Within HSE06-D3(BJ)//r2SCAN+rVV10, the reaction Sn-O-H* + SiMe3(NMe2) → Sn-O-SiMe3* + HNMe2 (next cycle's ligand exchange; following O-H* + SnCl4 → O-SnCl3* + HCl and then O-SnCl3* + H2O → O-SnCl2(OH)* + HCl and then O-SnCl2(OH)* + H2O → O-SnCl(OH)2* + HCl and then O-SnCl(OH)2* + H2O → O-Sn(OH)3* + HCl; the grafted Sn is bonded to one O and one OH of the surface) on low-cristobalite SiO$_{2}$(101) carrying 4.9 single (Q³) SiOH groups per 100 Å² (computational cell spanning 1.63 nm^2) (remark: the reference surface relaxed to a lower form; the starting fragment isn't quite the equation's) is found to have a computed band gap of the thin slab before the reaction step (surface states included) of 6.63 eV, a slab HOMO energy vs. vacuum before reaction of -8.71 eV, an E$_{LUMO}$ − E$_{vac}$ of the slab before reaction of -2.07 eV, a computed final-state band gap E$_{g}$ of the thin slab (with surface states, without any gas-phase product) of 6.17 eV, a highest occupied level of the slab relative to the vacuum level after the reaction and removal of any gaseous product of -8.12 eV and a position of the reacted slab's lowest empty electronic state relative to E$_{vac}$ after release of any product gas of -1.95 eV.
Within HSE06-D3(BJ)//r2SCAN+rVV10, the etch step Cl2(g) → 2 Cl (each on 1 Ge) (Cl2 breaking its Cl-Cl bond) on bare Ge(111), with adatoms and rest atoms (2×2) (lateral cell size: 1.66 nm²) (remark: its k-points omit Γ, so the gap may be too wide) is found to have a computed initial thin-slab band gap including surface states of 0.86 eV, a slab HOMO energy vs. vacuum before the reaction step of -4.87 eV, a vacuum-aligned LUMO level of the starting slab of -4.01 eV and a computed E$_{g}$ of the thin slab with adsorbed products, surface states included of 0.79 eV.
Within r2SCAN+rVV10, the etch step (*Si)2(*SiH)SiH + F2(g) → (*Si)2SiHF + *SiHF (F2 breaking the Si-Si dimer bond; biaxially strained by -2%) on (2×1)-reconstructed Si(100) surface with each dimer atom capped by a single H (lateral cell size: 1.14 nm²) (remark: its k-points omit Γ, so the gap may be too wide) is found to have a computed initial thin-slab band gap including surface states of 1.66 eV.
Within HSE06-D3(BJ)//r2SCAN+rVV10, the etch step (*N)3SiF + HF(g) + H2O(g) → (*N)2SiF2 + *NH + H2O(g) (HF breaking the Si-N back bond, with H2O as the proton's relay) on β-Si$_{3}$N$_{4}$(10-10) with surface group densities of 4.5 nm⁻² for NH$_{2}$ and 4.5 nm⁻² for NH (lateral cell size: 1.32 nm²) is found to have a computed initial thin-slab band gap including surface states of 4.86 eV, a slab HOMO energy vs. vacuum before the reaction step of -5.67 eV, a vacuum-aligned LUMO level of the starting slab of -0.81 eV, a computed electronic gap of the thin product slab (surface states included, no gas-phase products present) of 4.78 eV, a highest occupied energy level of the slab relative to vacuum after the reaction step and removal of any gaseous product of -5.60 eV and a bottom of the slab's unoccupied states relative to vacuum at the end of the step, with any evolved gas removed of -0.81 eV.
Within HSE06-D3(BJ)//r2SCAN+rVV10, the etch step (*Ge)2(*GeH)Si(OH) + HCl(g) → (*Ge)2SiCl(OH) + *GeH2 (HCl breaking the Si-Ge dimer bond) on (100) surface of Si$_{0.5}$Ge$_{0.5}$ whose dimers each carry OH on silicon and H on germanium, on alternate sides of the row (Si site, starting coordination 1 O (1.66 Å) + 3 Ge (2.39, 2.39, 2.46 Å), rupture of the 2.46 Å bond, lateral cell area 1.22 nm²) (remark: its k-points omit Γ, so the gap may be too wide; one random arrangement of the alloy) is found to have a computed initial thin-slab band gap including surface states of 1.89 eV, a slab HOMO energy vs. vacuum before the reaction step of -4.99 eV, a vacuum-aligned LUMO level of the starting slab of -3.10 eV, a computed electronic gap of the thin product slab (surface states included, no gas-phase products present) of 1.92 eV, a highest occupied energy level of the slab relative to vacuum after the reaction step and removal of any gaseous product of -5.08 eV and a bottom of the slab's unoccupied states relative to vacuum at the end of the step, with any evolved gas removed of -3.15 eV.